First-principles data

## Co₂Cu₃Zr₃ (space group P6̄2m, #189)
PBEsol results
electronic density of states near the Fermi level (within about 0.2 eV): 0.962 states/eV per atom

## Co₃CrS₄ (space group P4̄3m, #215), +2% (001) biaxial strain, out-of-plane dimension fixed
r²SCAN results
remark: doubtful: the average over energy may be far from the value at the Fermi level itself, and can even change the other way
electronic density of states near the Fermi level (within about 0.2 eV): 0.847 states/eV per atom

## CrNi₃S₄ (space group P4̄3m, #215)
PBEsol results
electronic density of states near the Fermi level (within about 0.2 eV): 1.096 states/eV per atom

## CoNi₂PdSi₄ (space group Pm, #6), +3% (001) biaxial strain, out-of-plane dimension fixed
PBEsol results
electronic density of states near the Fermi level (within about 0.2 eV): 0.283 states/eV per atom
energy difference ΔE with respect to the unstrained lattice: 26.83 meV/atom
⟨σ∥⟩ (tension positive): 11.16 GPa

## Co2RhNi2Al5 (space group Amm2), -0.5% biaxial strain in the (010) plane
PBEsol results
electronic density of states near the Fermi level (within about 0.2 eV): 0.512 states/eV per atom
energy difference ΔE with respect to the unstrained lattice: 0.722 meV/atom
⟨σ∥⟩ (tension positive): -2.022 GPa

## Bi₂FeLa₆ (space group P6̄2m, #189), keeping the Y₆FeBi₂ lattice
vdW-DF2 results
electronic density of states near the Fermi level (within about 0.2 eV): 1.559 states/eV per atom

## Ba₂CuPtZn₆ (space group Fm3̄m, #225)
TASK results
remark: doubtful
electronic density of states near the Fermi level (within about 0.2 eV): 0.542 states/eV per atom

## Sc5Ag4Zn (space group P4/mmm)
PBEsol results
electronic density of states near the Fermi level (within about 0.2 eV): 0.868 states/eV per atom

## HgSbAs (space group P3m1)
LDA results
electronic density of states near the Fermi level (within about 0.2 eV): 0.328 states/eV per atom
average band velocity magnitude at EF: 9.173 10⁵ m/s
shear modulus (VRH average): 26.56 GPa
Hill-averaged Young's modulus: 71.42 GPa
elastic stiffness coefficient c11: 114.8 GPa
elastic stiffness coefficient c12: 43.86 GPa

## AlCrO₂Zr₆ (space group Amm2, #38)
r2SCAN+SOC results
electronic density of states near the Fermi level (within about 0.2 eV): 0.693 states/eV per atom

## CoPtNi2Si4 (space group Pm), +2% uniaxial strain along [100], other dimensions held
PBEsol results
electronic density of states near the Fermi level (within about 0.2 eV): 0.283 states/eV per atom
σ (uniaxial, tension positive): 5.693 GPa

## As₃B₂In₂N (space group Amm2, #38), pressure: 9 GPa
HSE06 results
electronic density of states near the Fermi level (within about 0.2 eV): 0.244 states/eV per atom

## RuO2 (space group P42/mnm), -3% biaxial strain in the (001) plane
r²SCAN results
electronic density of states near the Fermi level (within about 0.2 eV): 0.465 states/eV per atom
energy difference ΔE with respect to the unstrained lattice: 28.41 meV/atom
⟨σ∥⟩ (tension positive): -15.12 GPa

## PdV₄ (space group Fmmm, #69), pressure: 12 GPa
mBEEF results
electronic density of states near the Fermi level (within about 0.2 eV): 1.153 states/eV per atom

## V7Mo (space group I4/mmm)
vdW-DF-C09 results
electronic density of states near the Fermi level (within about 0.2 eV): 1.553 states/eV per atom

## N₃TaW₂ (space group R32, #155), keeping the TaV₂N₃ lattice
TM results
electronic density of states near the Fermi level (within about 0.2 eV): 0.395 states/eV per atom

## Ca₃Cu₄Sr (space group P3m1, #156)
PBEsol results
electronic density of states near the Fermi level (within about 0.2 eV): 0.543 states/eV per atom
shear modulus (VRH average): 13.32 GPa
Hill-averaged Young's modulus: 34.82 GPa
elastic stiffness coefficient c11: 67.67 GPa
elastic stiffness coefficient c12: 32.90 GPa
elastic stiffness coefficient c13: 15.06 GPa

## Fe7Pt (space group Cmmm)
SCAN results
electronic density of states near the Fermi level (within about 0.2 eV): 0.715 states/eV per atom
spin polarization P close to the Fermi level: -48.78 %
maximum atom-resolved spin moment: 2.854 μB

## Au2Nb2SeS5 (space group Cm)
PBEsol results
electronic density of states near the Fermi level (within about 0.2 eV): 0.066 states/eV per atom

## OPbSc₃ (space group Pm3̄m, #221)
SCAN results
electronic density of states near the Fermi level (within about 0.2 eV): 0.998 states/eV per atom

## A15 PdV₃, sheared by +3.38% between the [001] and [110] axes
HSE06 results
electronic density of states near the Fermi level (within about 0.2 eV): 1.118 states/eV per atom
energy difference ΔE with respect to the unstrained lattice: 3.701 meV/atom
shear stress: 2.598 GPa

## MoNb₆Pd (space group Cmmm, #65), pressure: 12 GPa
r²SCAN results
electronic density of states near the Fermi level (within about 0.2 eV): 0.712 states/eV per atom

## CrV2MoN4 (space group P-3m1), +2% biaxial strain in the (0001) plane, other dimensions held
SCAN+rVV10 results
electronic density of states near the Fermi level (within about 0.2 eV): 0.365 states/eV per atom
energy difference ΔE with respect to the unstrained lattice: 17.41 meV/atom
⟨σ∥⟩ (tension positive): 15.40 GPa

## Au₆ScZn (space group P4/mmm, #123)
vdW-DF-C09 results
electronic density of states near the Fermi level (within about 0.2 eV): 0.439 states/eV per atom